SrRuAl$_{2}$ [No. 63]; LDA (remark: doubtful: it includes the strain energy of another functional's geometry); E$_{form}$ -0.33 eV atom⁻¹
Rb$_{4}$RuO$_{4}$ [No. 12]; vdW-DF-cx (remark: doubtful: it includes the strain energy of another functional's geometry); E$_{form}$ -1.42 eV atom⁻¹
Sc$_{2}$TaCo$_{2}$ [No. 65]; RPA@r2SCAN; E$_{form}$ -0.08 eV atom⁻¹
BaLaPd$_{2}$As$_{2}$ [No. 164]; HSE06 (remark: doubtful: it includes the strain energy of another functional's geometry); E$_{form}$ -1.34 eV atom⁻¹
Ag7In [Fm-3m]; LAK (remark: doubtful: it includes the strain energy of another functional's geometry); E$_{form}$ 0.04 eV atom⁻¹
Pb$_{2}$AlBiO$_{6}$ [No. 87]; WC (remark: doubtful: it includes the strain energy of another functional's geometry); E$_{form}$ -1.44 eV atom⁻¹
C$_{10}$H$_{8}$BF$_{2}$N$_{2}$ [No. 2]; r2SCAN+D3(BJ); E$_{form}$ -0.42 eV atom⁻¹
Al$_{2}$SeSCl$_{2}$ [No. 6]; rev-vdW-DF2; E$_{form}$ -1.33 eV atom⁻¹
KHCl2 [I4/mcm]; LDA (remark: doubtful: it includes the strain energy of another functional's geometry); E$_{form}$ -1.48 eV atom⁻¹
K$_{3}$CrO$_{8}$ [No. 121]; r²SCAN; E$_{form}$ -1.28 eV atom⁻¹
HfPdPtAl [No. 216]; MACE-MPA-0 (machine-learned potential); E$_{form}$ -0.96 eV atom⁻¹
Co$_{2}$WGe$_{3}$ [No. 115]; r²SCAN; E$_{form}$ -0.06 eV atom⁻¹
La$_{6}$MoO$_{12}$ [No. 148]; BLYP (remark: doubtful: it includes the strain energy of another functional's geometry); E$_{form}$ -3.38 eV atom⁻¹
CH$_{7}$P$_{7}$S$_{4}$ [No. 7]; r2SCAN+rVV10 (remark: doubtful: it includes the strain energy of another functional's geometry); E$_{form}$ 0.04 eV atom⁻¹
CaLaAuCu [F-43m]; PBEsol; E$_{form}$ -0.44 eV atom⁻¹
FeCoPtNi [No. 47]; MS2 (remark: doubtful: it includes the strain energy of another functional's geometry); E$_{form}$ -0.23 eV atom⁻¹
Sc$_{3}$Ga$_{2}$Al$_{2}$N$_{7}$ [No. 160]; r²SCAN; E$_{form}$ -1.34 eV atom⁻¹
PtAg2CuAl4 [P3m1]; TPSS (remark: doubtful: it includes the strain energy of another functional's geometry); E$_{form}$ -0.29 eV atom⁻¹
Ag4Zn2SiGeSe4Te4 [C2]; PBEsol; E$_{form}$ -0.21 eV atom⁻¹
CrNi$_{5}$ [No. 65]; PET-OMat-S (machine-learned potential); E$_{form}$ -0.01 eV atom⁻¹
LaLuAu₂O₆ [R32]; BEEF-vdW; E$_{form}$ -1.58 eV atom⁻¹
Na2O [P63/mmc]; RPA@r2SCAN; E$_{form}$ -1.26 eV atom⁻¹; vs observed: Na2O (α, cubic): formation enthalpy = -1.44 eV/atom (298 K)
Ca8BiSbTe4Br2 [C222]; r²SCAN; E$_{form}$ -1.76 eV atom⁻¹
Cs$_{2}$AgSnBr$_{5}$Cl [No. 107]; LDA; E$_{form}$ -1.51 eV atom⁻¹
Ca$_{2}$Ag$_{4}$Zn$_{3}$Ga [No. 115]; MACE-MPA-0 (machine-learned potential); E$_{form}$ -0.22 eV atom⁻¹
ReMoSe$_{4}$ [No. 35]; RPA@r2SCAN; E$_{form}$ -0.45 eV atom⁻¹
GeSb$_{2}$Se$_{4}$ [No. 119]; r2SCAN+SOC (remark: doubtful: it includes the strain energy of another functional's geometry); E$_{form}$ -0.14 eV atom⁻¹
BaCa$_{2}$Sn$_{4}$ [No. 71]; MACE-MPA-0 (machine-learned potential); E$_{form}$ -0.60 eV atom⁻¹
Mg$_{4}$Pd$_{3}$Cu [No. 65]; r²SCAN; E$_{form}$ -0.55 eV atom⁻¹
Cs2TlI3 [Immm]; PBEsol; E$_{form}$ -1.37 eV atom⁻¹
U$_{2}$CoPtPb [No. 26]; r²SCAN (remark: doubtful: it includes the strain energy of another functional's geometry); E$_{form}$ -0.34 eV atom⁻¹
WC [No. 129]; PBEsol; E$_{form}$ 0.19 eV atom⁻¹; vs observed: WC (P-6m2): formation enthalpy = -40.2 kJ/mol (298 K)